- reaction CH2NH* → CH2N* + H* on η2-CuAl(001): non-spin-polarized r²SCAN+rVV10//rev-vdW-DF2 in VASP (remark: the same calculation in rev-vdW-DF2 missed its lab check; these minima needn't be the lowest) Ea,fwd (from the adjacent pre-TS minimum) 1.197 eV, reverse barrier from the local minimum just after the transition state 0.687 eV
- reaction MoBr4* → MoBr3* + Br* on β-Mo2N(001): non-spin-polarized r²SCAN+rVV10//rev-vdW-DF2 in VASP (remark: the same calculation in rev-vdW-DF2 missed its lab check; these minima needn't be the lowest) Ea,fwd (from the adjacent pre-TS minimum) 0.056 eV, reverse barrier from the local minimum just after the transition state 0.342 eV